Computed values

PBE gives CoRh in P3m1 a net magnetic moment μ of 0.98 μB/atom.